First-principles data

* Ge5Se7 (C2/m), (10-1) surface: r2SCAN+rVV10 surface energy 0.24 J/m²
* PuTe3 (Cmcm, #63), (010) facet: r2SCAN+rVV10 surface energy 0.18 J/m²
* Tl3BO3 (P63/m), (10-10) surface: DFT (r2SCAN) surface energy 0.19 J/m²
* ordered Mg0.75Hg0.25O (Pmn21, #31), (120) facet: DFT (r2SCAN) surface energy 1.15 J/m²
* RuIn7Mg8F40 (C2, #5), (010) facet: DFT (r2SCAN) surface energy 0.48 J/m²
* LaSb3Se6 (P21/m, #11), (100) facet: DFT (r2SCAN) surface energy 0.17 J/m²
* Ti3Sc5N8 (R-3m, #166), (01-12) facet: DFT (PBEsol) surface energy 1.42 J/m²
* ZnMg2O3 (Cmc21, #36), (110) facet: DFT (r2SCAN) surface energy 1.36 J/m²
* Ba3O2Br (P21/m), (100) surface: DFT (r2SCAN) surface energy 0.24 J/m²
* BaGa(BO3)F2 (P63/m), (0001) surface: r2SCAN+rVV10 surface energy 0.78 J/m²
* Cr5W3 (Amm2, #38), (011) facet, spin-restricted: DFT (PBEsol) surface energy 3.71 J/m²
* Pd2Sr3P3 (Cmcm, #63), (001) facet: DFT (r2SCAN) surface energy 0.77 J/m²